{"compound": "P(OMe)3 adsorbed on bare Cu(111)", "system": "coverage 1.14 per nm², intact", "method": "vdW-DF2", "shortest bond from adsorbate P to surface Cu [angstrom]": 2.35}